Computed values

Formula; Symmetry; Functional; Remark; Formation energy referenced to the C2 phases of Cu2ZnGeS2Te2 and Cu2ZnGeS2Se2 [meV per atom]
Cu2ZnGeS2TeSe; P1; HISS+SOC; doubtful: it includes the strain energy of another functional's geometry; 7.932